K<sub>3</sub>Tb(PO<sub>4</sub>)<sub>2</sub> (space group P2<sub>1</sub>/m) / G₀W₀@r2SCAN, before the exciton (remark: 4f levels left out) / computed G₀W₀ quasiparticle gap (excitonic effects neglected) 8.55 eV
LiBePO4 (space group I-4) / G₀W₀@r2SCAN, before the exciton / computed G₀W₀ quasiparticle gap (excitonic effects neglected) 10.42 eV
Y(BH<sub>4</sub>)Br<sub>2</sub> (space group I222) / G₀W₀@r2SCAN, before the exciton / computed G₀W₀ quasiparticle gap (excitonic effects neglected) 5.81 eV
RbReO4 (space group I41/a) / G₀W₀@r2SCAN, before the exciton / computed G₀W₀ quasiparticle gap (excitonic effects neglected) 7.43 eV
RbSc(SeO4)2 (space group P-3) / G₀W₀@r2SCAN, before the exciton / computed G₀W₀ quasiparticle gap (excitonic effects neglected) 7.67 eV
lithium aluminum disulfide (LiAlS<sub>2</sub>) (space group Pmc2<sub>1</sub>) / G₀W₀@r2SCAN, before the exciton / computed G₀W₀ quasiparticle gap (excitonic effects neglected) 5.44 eV
Rb<sub>4</sub>SnCl<sub>6</sub> (space group R-3c) / G₀W₀@r2SCAN, before the exciton / computed G₀W₀ quasiparticle gap (excitonic effects neglected) 6.11 eV
aluminum orthophosphate (AlPO<sub>4</sub>) (space group I-4) / G₀W₀@r2SCAN, before the exciton / computed G₀W₀ quasiparticle gap (excitonic effects neglected) 9.77 eV
BaS<sub>4</sub>O<sub>13</sub> (space group C2/c) / G₀W₀@r2SCAN, before the exciton / computed G₀W₀ quasiparticle gap (excitonic effects neglected) 9.09 eV
calcite lutetium orthoborate (space group R-3c) / G₀W₀@r2SCAN, before the exciton / computed G₀W₀ quasiparticle gap (excitonic effects neglected) 8.01 eV
KLaTi2O6 (space group P4/mmm) / G₀W₀@r2SCAN, before the exciton / computed G₀W₀ quasiparticle gap (excitonic effects neglected) 3.50 eV
KMgBr<sub>3</sub> (space group R3m) / G₀W₀@r2SCAN, before the exciton / computed G₀W₀ quasiparticle gap (excitonic effects neglected) 6.26 eV
KP<sub>4</sub>N<sub>7</sub> (space group Pnma) / G₀W₀@r2SCAN, before the exciton / computed G₀W₀ quasiparticle gap (excitonic effects neglected) 6.27 eV
elpasolite K<sub>2</sub>NaAlH<sub>6</sub> / G₀W₀@r2SCAN, before the exciton / computed G₀W₀ quasiparticle gap (excitonic effects neglected) 5.19 eV
rhombohedral lanthanum aluminum oxide (space group R-3c) / G₀W₀@r2SCAN, before the exciton / computed G₀W₀ quasiparticle gap (excitonic effects neglected) 6.03 eV
K3Ta(O2)4 (space group I-42m) / G₀W₀@r2SCAN, before the exciton / computed G₀W₀ quasiparticle gap (excitonic effects neglected) 6.83 eV
KVO3 (space group Pbcm) / G₀W₀@r2SCAN, before the exciton / computed G₀W₀ quasiparticle gap (excitonic effects neglected) 5.56 eV
Ho<sub>3</sub>GaS<sub>6</sub> (space group Cmc2<sub>1</sub>) / G₀W₀@r2SCAN, before the exciton (remark: 4f levels left out) / computed G₀W₀ quasiparticle gap (excitonic effects neglected) 3.60 eV
Rb<sub>2</sub>Li<sub>2</sub>SnO<sub>4</sub> (space group C2/m) / G₀W₀@r2SCAN, before the exciton / computed G₀W₀ quasiparticle gap (excitonic effects neglected) 5.20 eV
Li2TiCl6 (space group R-3) / G₀W₀@r2SCAN, before the exciton / computed G₀W₀ quasiparticle gap (excitonic effects neglected) 4.42 eV
SiHS (space group Fdd2) / G₀W₀@r2SCAN, before the exciton / computed G₀W₀ quasiparticle gap (excitonic effects neglected) 5.25 eV
celestine (strontium sulphate) (space group Pnma) / G₀W₀@r2SCAN, before the exciton / computed G₀W₀ quasiparticle gap (excitonic effects neglected) 9.64 eV
SiPN<sub>3</sub> (space group P2<sub>1</sub>) / G₀W₀@r2SCAN, before the exciton / computed G₀W₀ quasiparticle gap (excitonic effects neglected) 6.70 eV
NaBeN (space group Pnma) / G₀W₀@r2SCAN, before the exciton / computed G₀W₀ quasiparticle gap (excitonic effects neglected) 3.63 eV